DFT results

## zinc orthosilicate-III, shear strain of +1.5% between the [001] and [010] directions
DFT-HSE06 results
remark: without LO-TO splitting
highest zone-center phonon: 1035 cm-1